Crystal & Case & Theory & Remark & log10 of the forward rate coefficient in s⁻¹ at 200 °C & log10 of the forward rate coefficient in s⁻¹ at 300 °C & log10 of the forward rate coefficient in s⁻¹ at 400 °C \\
\hline
the reaction CH3CH2OH* → CH3CHOH* + H* on Rh(111) precovered with 1.9 (EtCp) per nm² & 1.57 nm² cell & harmonic transition-state theory on RPBE//rev-vdW-DF2 & the reactant is unbound in this method, so this means little & 6.2 & 7.3 & 8.1 \\